Calculated properties

Q: What does DD-RSH-CAM give for substitutional K on the Si site in β-Si3N4 (space group P63/m, no. 176)?
A: The transition level above valence band (+1/0) is 1.43 eV, the transition level below conduction band (+1/0) is 5.44 eV, the transition level above valence band (0/-1) is 1.97 eV and the transition level below conduction band (0/-1) is 4.90 eV.

Q: What does HSE06-D3(BJ)//r²SCAN+rVV10 give for the etch step *Ga + *AsH + HF(g) + NH3(g) → *Ga-F + *AsH-H + NH3(g) (HF splitting its H-F bond over Ga and AsH, with NH3 as the proton's relay) on GaAs(100)-(2×2), ending in As dimers with one H each (lateral cell area of 1.28 nm²) (remark: not checked against measurements; a higher saddle may lie on the way; a lower path may exist; the saddle covers only a later part of the step)?
A: The activation barrier (from the adsorbed state) is 1.13 eV and the transition-state energy (relative to the separated reactants) is 0.07 eV.